Computed values

Cu3Sn [P63/mmc] was studied in r2SCAN+SOC, where its density of states N(E) averaged over approximately EF ± 0.2 eV equals 0.250 states/eV per atom. Within HSE06, a neutral Mn vacancy in Mg3MnN3 [P3] (42-atom cell) (remark: doubtful) is found to have a theoretical largest energy gap near the Fermi level of 0.911 eV. Within HSE06, a (0001) film of Pt2AuSn4 (about 9 Å thick (on the ordered crystal's own axes)) is found to have a work function Φ of 3.94 eV. Within HSE06, V_In⁰ in In₂SnTe [I4̄2d] (32-atom supercell, referenced to the pure elements) (remark: doubtful: it includes the strain energy of another functional's geometry) is found to have a formation energy E_f of 1.84 eV. ordered Ge₀.₁₂₅Si₀.₈₇₅ [C2/m] was studied in HSEsol, where its density of states N(E) averaged over approximately EF ± 0.4 eV equals 0.369 states/eV per atom. Within r2SCAN, a neutral Mg interstitial in BaMg4In8 [C2/m] (26-atom cell) (remark: doubtful: the result may have an error that comes from the set-up or the analysis) is found to have a largest host-atom relaxation distance of 3.651 Å. Rh4Pd3PtO8 [R-3m] was studied in PBEsol, where its volume equals 11.8 Å3/atom. a (101)-oriented NbPd₂Al₃ surface [P4/mmm] (11.3 Å thick layer) was studied in r2SCAN+SOC (remark: doubtful), where its density of states N(E) averaged over approximately EF ± 0.2 eV equals 0.412 states/eV per atom. niobium diselenide [P6₃/mmc] was studied in GFN1-xTB (tight binding), where its density of states N(E) averaged over approximately EF ± 0.4 eV equals 1.004 states/eV per atom. Oᵢ⁰ in VTiTaC₃ [P3m1] (24-atom supercell, referenced to the pure elements) was studied in HSE06 (remark: doubtful: it includes the strain energy of another functional's geometry), where its formation energy E_f equals 2.79 eV. LuAlH6 [Fm-3m] was studied in PBEsol, where its incompressibility equals 48 GPa. Within MGGAC, C_O (6-fold site) in Ba₃SrTa₂O₉ [P3̄m1] (11.1% C substitution) (remark: doubtful: differences from other cells or methods may come from unequal k-meshes, smearings or other settings) is found to have a largest local spin magnetic moment μ_spin of 0.766 μ_B.